Within r²SCAN with semicore states, an O atom (bonded to 1 In, 1 Ga and 1 Zn at 1.83 to 2.13 Å) in amorphous InGaZnO4 of low density (5.24 g/cm³) (defect-free, quenched sample 6) (remark: such values missed their lab check; a learned potential made the glass) is found to have a ¹⁷O quadrupolar coupling constant C_Q of 5.16 MHz.